First-principles data

| Crystal | Space group | Case | Functional | Result |
|---|---|---|---|---|
| dimercury oxide | P3121, No. 152 | - | r2SCAN+D4 | volume 19.1 Å³/atom |
| YTa3O9 | P21/m | - | Boltzmann equation in r2SCAN | proportion of κ_L due to wave-like phonon tunnelling at 300 K (Boltzmann equation, r2SCAN) 10.06 %; ratio of κ_L in the most conductive direction to that in the least conductive at 300 K (Boltzmann transport, r²SCAN) 1.86; worst-direction phonon thermal conductivity k_ph at 300 K (Boltzmann transport, r2SCAN) 4.40 W/(m·K); mean fractional phonon linewidth at T = 300 K from r²SCAN Boltzmann transport calculations 2.21 %; orientation-averaged phonon thermal conductivity at 300 K from r²SCAN Boltzmann transport calculations 5.87 W/(m·K) |
| Cu12Si3S8 | Fm-3m | (110) surface | r2SCAN | surface energy per unit area 0.37 J m-2 |
| Al2VO5 | Cmcm | - | r2SCAN+U | volume 10.0 Å³/atom |